crystal; functional; remark; result
tetragonal Cu₂CdSnTe₄ (101) with a monoclinic MoO₂ (101̄) overlayer; r2SCAN+rVV10 with HSE06 band edges; this method failed a lab check: a barrier's change between two metals on one substrate; "n-type Schottky barrier 0.03 eV; p-type Schottky barrier 0.48 eV"
Ag (111) on a MoO₃ (100) (molybdite type) substrate; r2SCAN+rVV10 with HSE06 band edges; -; n-type Schottky barrier 0.40 eV